crystal, case, functional, remark, result
single tungsten adatom on suspended monolayer WS2 (1H polytype) without defects, -, rev-vdW-DF2 on r2SCAN+rVV10 geometries, not checked against measurements; assumes that the spin changes freely; a lower state that displaces an atom of the sheet isn't counted, "Eb for penetration through the sheet, from the most stable site 2.47 eV"
GeO2 on Ge(111), model's only O atom bonded to one Ge and one H in the amorphous GeO2 in a stack, PBEsol on HSE06 geometries, atoms' shifts narrowly missed their lab check; one small model of the interface, initial-state O 1s core-level shift relative to the mean line inside amorphous GeO2 -0.41 eV